Calculated properties

| Crystal | Case | Functional | Remark | Calculated band gap (counting any defect levels) [eV] |
|---|---|---|---|---|
| tetragonal (P42/nmc) Hf0.5Zr0.5O2 with Y on 12.5% of the cation sites and F on 6.25% of the anion sites | stress-free, one quasi-random Hf14Zr14Y4O60F4 cell | PBEsol | not checked against measurements; the tetragonal cell has distorted in this method | 4.00 |